Computed values

HSE06@PBE predicts that Cs2AgYCl6 [Fm-3m] has a computed min. direct gap of 5.958 eV.